* amorphous InGaZnO4 (cooled at 270 K/ps), O atom (bonded to 1 In, 1 Ga and 1 Zn at 1.81 to 2.16 Å), defect-free, quenched sample 5: r2SCAN with semicore states (remark: such values missed their lab check; a learned potential made the glass; the sign means little, as η is near 1) nuclear quadrupole coupling constant C_Q of ¹⁷O 4.05 MHz
* the reaction SiIN(C(CH3)(NCH3))(CH3)* → Me-amd* + SiI* on Ni-terminated δ-Ni2Si(100) (axes b < a < c), Me-amd: N,N'-dimethylacetamidinate: harmonic transition-state theory on rev-vdW-DF2 (remark: this method missed its lab check on barriers; a bond is so stretched that an adsorbate may be little more than its pieces) log10 of the reverse rate coefficient in s⁻¹ per surface site at 300 °C, for unit coverages of the reacting species 7.1
* amorphous form of Ga2O3, Ga atom (bonded to 4 O at 1.80 to 1.84 Å), defect-free, melt-quenched sample 4: LAK on r2SCAN geometries (remark: such values missed their lab check; a learned potential made the glass) ⁷¹Ga quadrupole coupling C_Q (eQV_zz/h) 13.8 MHz
* SiCl2CH3 adsorbed on Si/Ti-terminated Ti5Si3(0001): rev-vdW-DF2 (remark: this method missed its lab check; the program warned about an electronic state) formation energy (gas-phase reference states: CH4, SiH4, HCl, H2) -4.01 eV
* bixbyite In2O3 (Ia-3), Al on In's site, charge +1, spin 1/2, on the In site with 6 O at a mean 2.19 Å, about C2 symmetry, nucleus: In with 6 O at 2.12 to 2.24 Å, 5.1 Å from the atom with the most spin, mean of 2 alike: r2SCAN on HSE06 geometries indium-115 quadrupole coupling constant eQV_zz/h -128 MHz, Voronoi spin population of the atom 0.000 electrons
* wurtzite ZnO with Mg on 25% of the cation sites, stress-free, one quasi-random Zn36Mg12O48 cell, lowest unconstrained path found for polarization reversal in 48 formula units: HSE06 on r2SCAN+rVV10 geometries (remark: not checked against measurements) polarization switching barrier 53.0 meV per formula unit
* monoclinic HfO2, N_i, charge +2, spin 1/2, about C1 symmetry, nucleus: O with 1 N at 1.35 Å and 3 Hf at 2.21 to 2.43 Å, 1.35 Å from the atom with the most spin: hybrid DFT (HSE06) atomic p spin population ρ_p (PAW sphere) 0.103 electrons
* CH2NH(a) → CH2N(a) + H(a) on the Al-terminated (001) face of θ-CuAl2: harmonic transition-state theory on rev-vdW-DF2 (remark: this method missed its lab check on barriers) log10 of the forward rate constant in s⁻¹ at 200 °C 0.7, log10 of the forward rate constant in s⁻¹ at 300 °C 3.0, log10 of the forward rate constant in s⁻¹ at 400 °C 4.5, log10 of the reverse rate coefficient in s⁻¹ per surface site at 300 °C, for unit coverages of the reacting species 6.0, log10 of the reaction probability per incident gas molecule at 300 °C 0.0
* adsorbate-free Rh (111) facet, surface Rh atom (bonded to 9 Rh, and to Si of the adsorbate; 0.1 Å above the adsorbate-free surface's top heavy atom) beside reacted SiH3 (split into SiH (on Rh) and 2 × H (on Rh)), adsorbed at an areal density of 1.01/nm²: r2SCAN on r2SCAN+rVV10 geometries (remark: other products may be lower) ground-state Bader charge of Rh -0.38 e, Bader atomic charge q(Rh) in the core-hole final state, hole charge counted -0.42 e
* cubic Cu (Fm-3m), isotropic in-plane tensile strain, (110) orientation, out-of-plane lattice spacing optimized: DFT (r2SCAN) strain energy E_s at biaxial strain ε = 0.8% 1.3 meV per atom, strain energy E_s at biaxial strain ε = 2% 7.8 meV per atom, strain energy E_s at biaxial strain ε = 4% 30.1 meV per atom, strain energy E_s at biaxial strain ε = 6% 64.9 meV per atom
* AlCl3 on the (101) surface of α-cristobalite SiO2 carrying 4.9 Si–H groups per nm², coverage 0.61 × 10¹⁴ cm⁻², molecular state: ωB97M-V//r2SCAN+rVV10 (remark: not checked against measurements) adsorption energy relative to ½ Al2Cl6 -0.34 eV
* clean TiN (100) facet, reaction SiMe2(tBu)(NMe2) → C8H20NSi* + H* (by C-H scission, with the H going to the surface's N; SiMe2(tBu)(NMe2) = (tert-butyl)(dimethylamino)dimethylsilane), lateral cell area: 1.16 nm²: rev-vdW-DF2//r2SCAN+rVV10 (remark: r2SCAN+rVV10 missed its lab check on barriers) E_TS − E_IS, with the adsorbed state as initial state (IS) 1.14 eV, transition-state energy relative to the separated reactants 0.27 eV
* interstitial C in the Ir(111) subsurface, C areal density 1.7 nm⁻², energetically preferred site between 2.15 and 4.3 Å deep: rev-vdW-DF2 Δz of C from the topmost clean-surface atoms (positive outward) -3.25 angstrom, shortest C–Ir distance 2.04 angstrom, Bader net atomic charge Q(C) -0.57 e
* dissociative electron capture by gaseous SbH2F to give SbH2⁻ and atomic fluorine: PBE0-D3(BJ)//ωB97X-D3(BJ) (remark: not checked against measurements) thermochemical threshold E_th(0 K) 2.89 eV
* amorphous Si3N4 with 4.3 NH2 and 4.3 NH per nm², RuO4 adsorbed on a full inhibitor layer of HCOOH (bound by HCOOH + NH2* → CHO2* + NH3; 4.3 per nm²), less one molecule per cell,, 1.16 nm² cell: rev-vdW-DF2//r2SCAN+rVV10 (remark: not checked against measurements; one patch of a glass that a learned potential made; the slab has a lower form) molecular E_ads, negative for exothermic adsorption -0.52 eV
* dissociation of adsorbed SiFI into SiF* and I* on Si-terminated TaSi2(10-12): harmonic transition-state theory on r2SCAN+rVV10//rev-vdW-DF2 (remark: the same calculation in rev-vdW-DF2 missed its lab check on barriers; the surface itself rearranges) log10 of the reverse rate coefficient in s⁻¹ per surface site at 300 °C, for unit coverages of the reacting species 4.1